First-principles data

compound & case & functional & remark & vertical level above valence band of 4H-SiC (charge +1 to 0) [eV] & relaxation energy after the vertical transition (charge +1 to 0) [eV] & mass-weighted displacement ΔQ between the charge states (+1/0) [amu^½ Å] \\
\hline
O vacancy near the interface of nitrided SiO2 on 4H-SiC(11-20) & a-SiO$_2$ side, 3.4 Å from interface 1, site with 2 Si nearest neighbors & HSE & one site in one model; one charge is only metastable; this method missed its lab check; includes rebonding & 1.37 & 2.28 & 3.9 \\